Computed values

## monoclinic Te2Se [No. 5]
HSE06 results
calculated least direct gap: 1.23 eV